scalar-relativistic CCSD(T) run on single gas-phase pair of neutral C and Cr atoms, lowest state found, referenced to the free atoms (remark: not checked against measurements) finished: interaction energy (0.35 Å apart) = 870.7 eV, interaction energy (0.4 Å apart) = 626.7 eV, interaction energy (0.45 Å apart) = 462.9 eV, interaction energy (0.5 Å apart) = 344.0 eV, interaction energy (0.6 Å apart) = 187.1 eV, interaction energy (0.7 Å apart) = 102.0 eV
scalar-relativistic r2SCAN run on an isolated pair of neutral Tc and Hg atoms, lowest electronic state found, relative to the separate atoms (remark: not checked against measurements; r2SCAN's free Tc atom has a configuration that isn't the lowest in CCSD(T)) finished: interaction energy (1.1 Å apart) = 174.3 eV, interaction energy (1.2 Å apart) = 113.5 eV, interaction energy (1.3 Å apart) = 75.34 eV, interaction energy (1.4 Å apart) = 50.68 eV, interaction energy (1.5 Å apart) = 34.52 eV, interaction energy (1.6 Å apart) = 23.27 eV
scalar-relativistic MP2 run on single gas-phase pair of neutral V and Sr atoms, lowest state found, referenced to the free atoms (remark: not checked against measurements) finished: interaction energy (0.35 Å apart) = 4147.2 eV, interaction energy (0.4 Å apart) = 2839.8 eV, interaction energy (0.45 Å apart) = 2017.2 eV, interaction energy (0.5 Å apart) = 1483.2 eV, interaction energy (0.6 Å apart) = 854.4 eV, interaction energy (0.7 Å apart) = 514.4 eV
scalar-relativistic PBE0 run on single gas-phase pair of neutral Ca and Sb atoms, lowest state found, referenced to the free atoms (remark: not checked against measurements) finished: interaction energy (0.6 Å apart) = 1026.0 eV, interaction energy (0.7 Å apart) = 604.6 eV, interaction energy (0.8 Å apart) = 378.6 eV, interaction energy (0.9 Å apart) = 249.5 eV, interaction energy (1 Å apart) = 170.1 eV, interaction energy (1.1 Å apart) = 117.0 eV
scalar-relativistic PBE0 run on single gas-phase pair of neutral Kr and Te atoms, lowest state found, referenced to the free atoms (remark: not checked against measurements) finished: interaction energy (2.2 Å apart) = 2.611 eV, interaction energy (2.4 Å apart) = 1.490 eV, interaction energy (2.6 Å apart) = 1.100 eV, interaction energy (2.8 Å apart) = 0.630 eV, interaction energy (3 Å apart) = 0.315 eV, interaction energy (3.25 Å apart) = 0.125 eV
scalar-relativistic LDA run on single gas-phase pair of neutral Pd and Bi atoms, lowest state found, referenced to the free atoms (remark: not checked against measurements) finished: interaction energy (0.4 Å apart) = 8426.2 eV, interaction energy (0.45 Å apart) = 5892.5 eV, interaction energy (0.5 Å apart) = 4260.0 eV, interaction energy (0.6 Å apart) = 2389.3 eV, interaction energy (0.7 Å apart) = 1384.1 eV, interaction energy (0.8 Å apart) = 821.3 eV
scalar-relativistic CCSD(T) run on single gas-phase pair of neutral F and Rh atoms, lowest state found, referenced to the free atoms (remark: not checked against measurements) finished: interaction energy (0.3 Å apart) = 3086.2 eV, interaction energy (0.35 Å apart) = 2106.0 eV, interaction energy (0.4 Å apart) = 1498.7 eV, interaction energy (0.45 Å apart) = 1095.9 eV, interaction energy (0.5 Å apart) = 804.0 eV, interaction energy (0.6 Å apart) = 430.9 eV
scalar-relativistic ωB97M-V run on an isolated pair of neutral As and Pt atoms, lowest electronic state found, relative to the separate atoms (remark: not checked against measurements) finished: interaction energy (0.8 Å apart) = 532.4 eV, interaction energy (0.9 Å apart) = 327.6 eV, interaction energy (1 Å apart) = 204.5 eV
scalar-relativistic PBE0 run on single gas-phase pair of neutral Nb and Hg atoms, lowest state found, referenced to the free atoms (remark: not checked against measurements) finished: interaction energy (0.35 Å apart) = 10967.2 eV, interaction energy (0.4 Å apart) = 7545.9 eV, interaction energy (0.45 Å apart) = 5270.0 eV, interaction energy (0.5 Å apart) = 3753.6 eV, interaction energy (0.6 Å apart) = 2054.8 eV, interaction energy (0.7 Å apart) = 1200.0 eV
scalar-relativistic ωB97M-V run on single gas-phase pair of neutral Ar and Fe atoms, lowest state found, referenced to the free atoms (remark: not checked against measurements) finished: interaction energy (1.1 Å apart) = 46.22 eV, interaction energy (1.2 Å apart) = 31.08 eV, interaction energy (1.3 Å apart) = 20.97 eV, interaction energy (1.4 Å apart) = 14.19 eV, interaction energy (1.5 Å apart) = 9.705 eV, interaction energy (1.6 Å apart) = 6.737 eV
scalar-relativistic MP2 run on an isolated pair of neutral Be and Nb atoms, lowest electronic state found, relative to the separate atoms (remark: not checked against measurements) finished: interaction energy (0.35 Å apart) = 1008.3 eV, interaction energy (0.4 Å apart) = 714.8 eV, interaction energy (0.45 Å apart) = 517.3 eV, interaction energy (0.5 Å apart) = 382.6 eV, interaction energy (0.6 Å apart) = 222.4 eV, interaction energy (0.7 Å apart) = 136.4 eV
scalar-relativistic r2SCAN run on single gas-phase pair of neutral Y and Nb atoms, lowest state found, referenced to the free atoms (remark: not checked against measurements) finished: interaction energy (0.3 Å apart) = 9821.2 eV, interaction energy (0.4 Å apart) = 4666.7 eV, interaction energy (0.45 Å apart) = 3343.0 eV, interaction energy (0.5 Å apart) = 2385.0 eV, interaction energy (0.6 Å apart) = 1312.3 eV, interaction energy (0.7 Å apart) = 787.2 eV